Simulation summary

amorphous oxide with a metal composition of In:Ga:Zn = 2:2:1, Ga atom (neighbours O at 1.83, 1.86, 1.86 and 1.86 Å; nearest metal Zn at 2.87 Å; 2.44 Å from the defect) at interstitial H (charge +1; as a hydroxyl; nearest metals Ga at 2.4 Å, In at 2.5 Å, Zn at 2.8 Å, Ga at 2.9 Å and In at 3.4 Å) / DFT-r2SCAN (remark: such values missed their lab check; a learned potential made the glass) / quadrupole coupling C_Q of ⁷¹Ga -12.6 MHz / field-gradient asymmetry η 0.25
amorphous oxide with a metal composition of In:Ga:Zn = 1:1:2, Ga atom (bonded to 4 O; 3.32 Å from the defect) at interstitial H (charge +1; as a hydroxyl; nearest metals Zn at 2.2 Å, Zn at 2.5 Å, Zn at 2.5 Å, In at 2.7 Å and Zn at 3.1 Å) / HSE06 on r²SCAN geometries (remark: such values missed their lab check; a learned potential made the glass) / quadrupole coupling C_Q of ⁷¹Ga -6.8 MHz
InGaZnO<sub>4</sub> in the amorphous state, Ga atom (bonded to 5 O; 3.68 Å from the defect) at an O vacancy (charge +2; the missing O was bonded to 2 In and 1 Zn; nearest metals Zn at 2.1 Å, In at 2.2 Å, In at 2.4 Å, Ga at 3.1 Å and Ga at 3.4 Å) / DFT-r2SCAN (remark: such values missed their lab check; a learned potential made the glass) / quadrupole coupling C_Q of ⁷¹Ga 15.6 MHz / field-gradient asymmetry η 0.05
amorphous ternary oxide containing gallium and zinc in a mole ratio of 1 to 1, Ga atom (bonded to 4 O; 3.86 Å from the defect) at an O vacancy holding two H (charge +2; as one H on metal and a hydroxyl; the missing O was bonded to 2 Ga and 1 Zn; nearest metals Ga at 1.7 Å, Ga at 2.1 Å, Zn at 2.2 Å, Zn at 3.3 Å and Zn at 3.5 Å) / DFT-r2SCAN (remark: such values missed their lab check; a learned potential made the glass; the sign means little, as η is near 1) / quadrupole coupling C_Q of ⁷¹Ga -14.1 MHz / field-gradient asymmetry η 0.99
amorphous oxide with a metal composition of In:Ga:Zn = 1:1:4, Ga atom (bonded to 4 O at 1.82 to 1.90 Å), pristine structure from quench run 4 / HSE06 on r²SCAN geometries (remark: such values missed their lab check; a learned potential made the glass) / quadrupole coupling C_Q of ⁷¹Ga -19.5 MHz
amorphous oxide with a metal composition of In:Ga:Zn = 1:2:1, Ga atom (bonded to 4 O at 1.82 to 1.87 Å) (the lower in coupling of 2 such), pristine structure from quench run 4 / LAK on r²SCAN geometries (remark: such values missed their lab check; a learned potential made the glass) / quadrupole coupling C_Q of ⁷¹Ga -17.4 MHz
amorphous oxide with a metal composition of In:Ga:Zn = 1:3:2, Ga atom (bonded to 4 O at 1.80 to 1.87 Å), pristine structure from quench run 4 / r²SCAN with semicore states (remark: such values missed their lab check; a learned potential made the glass) / quadrupole coupling C_Q of ⁷¹Ga -12.1 MHz
Ga<sub>2</sub>O<sub>3</sub> in the amorphous state, Ga atom (bonded to 4 O; 2.76 Å from the defect) at an O vacancy holding one H (charge -1; as H on metal; the missing O was bonded to 3 Ga; nearest metals Ga at 1.7 Å, Ga at 1.9 Å, Ga at 2.3 Å, Ga at 3.4 Å and Ga at 3.6 Å) / DFT-r2SCAN (remark: such values missed their lab check; a learned potential made the glass; metals trap two of the electrons, and in HSE06 such forms are almost never as stable as charge +1) / quadrupole coupling C_Q of ⁷¹Ga 20.5 MHz / field-gradient asymmetry η 0.54
amorphous ternary oxide containing indium and gallium in a mole ratio of 1 to 1, Ga atom (bonded to 5 O; 2.91 Å from the defect) at interstitial H (charge -1; as a hydroxyl; nearest metals In at 2.7 Å, In at 2.7 Å, Ga at 2.9 Å, In at 3.0 Å and In at 3.0 Å) / HSE06 on r²SCAN geometries (remark: such values missed their lab check; a learned potential made the glass; metals trap two of the electrons, and in HSE06 such forms are almost never as stable as charge +1) / quadrupole coupling C_Q of ⁷¹Ga 20.8 MHz
amorphous Ga-Zn oxide (Ga:Zn = 1:2), Ga atom (bonded to 4 O; 2.95 Å from the defect) at an O vacancy (charge 0; the missing O was bonded to 4 Zn; nearest metals Zn at 1.5 Å, Zn at 1.5 Å, Zn at 1.8 Å, Ga at 2.9 Å and Zn at 3.0 Å) / LAK on r²SCAN geometries (remark: such values missed their lab check; a learned potential made the glass) / quadrupole coupling C_Q of ⁷¹Ga -10.7 MHz
amorphous oxide with a metal composition of In:Ga:Zn = 3:1:2, Ga atom (bonded to 4 O; 3.87 Å from the defect) at an O vacancy holding one H (charge +1; as H on metal; the missing O was bonded to 4 In; nearest metals In at 2.1 Å, In at 2.3 Å, In at 2.3 Å, In at 2.5 Å and Ga at 3.5 Å) / DFT-r2SCAN (remark: such values missed their lab check; a learned potential made the glass) / quadrupole coupling C_Q of ⁷¹Ga 12.2 MHz / field-gradient asymmetry η 0.44
amorphous In-Ga-Zn oxide (In:Ga:Zn = 4:2:3), Ga atom (bonded to 5 O at 1.83 to 2.17 Å), defect-free, quenched sample 2 / HSE06 on r²SCAN geometries (remark: such values missed their lab check; a learned potential made the glass) / quadrupole coupling C_Q of ⁷¹Ga 14.9 MHz
amorphous oxide with a metal composition of In:Ga:Zn = 1:4:1, Ga atom (bonded to 4 O; 3.21 Å from the defect) at an O vacancy holding two H (charge 0; as two H on metals; the missing O was bonded to 1 In and 2 Ga; nearest metals Ga at 2.1 Å, Ga at 2.4 Å, In at 2.5 Å, Ga at 2.9 Å and Ga at 3.3 Å) / LAK on r²SCAN geometries (remark: such values missed their lab check; a learned potential made the glass) / quadrupole coupling C_Q of ⁷¹Ga 16.8 MHz
amorphous oxide with a metal composition of In:Ga:Zn = 2:1:1, Ga atom (bonded to 4 O; 2.53 Å from the defect) at interstitial H (charge -1; as a hydroxyl; nearest metals Ga at 2.5 Å, Ga at 2.6 Å, In at 2.8 Å, Ga at 3.1 Å and Ga at 3.1 Å) / LAK on r²SCAN geometries (remark: such values missed their lab check; a learned potential made the glass; it may ionize in a larger cell; metals trap two of the electrons, and in HSE06 such forms are almost never as stable as charge +1; includes a lasting rearrangement of the glass) / quadrupole coupling C_Q of ⁷¹Ga 26.1 MHz
amorphous ternary oxide containing gallium and zinc in a mole ratio of 2 to 1, Ga atom (bonded to 5 O; 3.58 Å from the defect) at interstitial H (charge -1; as H on metal; nearest metals Ga at 1.6 Å, Ga at 1.9 Å, Ga at 2.6 Å, Zn at 2.7 Å and Zn at 3.2 Å) / LAK on r²SCAN geometries (remark: such values missed their lab check; a learned potential made the glass; usually not the lowest form at this charge) / quadrupole coupling C_Q of ⁷¹Ga 15.9 MHz
amorphous ternary oxide containing indium and gallium in a mole ratio of 1 to 5, Ga atom (bonded to 5 O; 3.05 Å from the defect) at an O vacancy holding two H (charge +2; as one H on metal and a hydroxyl; the missing O was bonded to 1 In and 3 Ga; nearest metals Ga at 1.9 Å, Ga at 2.2 Å, Ga at 2.3 Å, In at 2.5 Å and Ga at 3.6 Å) / HSE06 on r²SCAN geometries (remark: such values missed their lab check; a learned potential made the glass; the sign means little, as η is near 1) / quadrupole coupling C_Q of ⁷¹Ga 17.2 MHz